First-principles data

We ran DFT (r2SCAN) on CaMg2Pd in No. 63 and found that its volume per atom is 23.1 Å³/atom.
When MgRu2Se5 in No. 31 is calculated with r²SCAN+rVV10, the volume per atom is 19.0 Å³/atom.